Simulation summary

ZrSi₇C₈ (Pm) / PBEsol / transverse sound velocity vt of the polycrystalline aggregate: 5.712 km/s / elastic-constant Debye temperature TD: 849.5 K
SnSi5 (Imm2) / PBEsol / transverse sound velocity vt of the polycrystalline aggregate: 3.995 km/s / elastic-constant Debye temperature TD: 469.9 K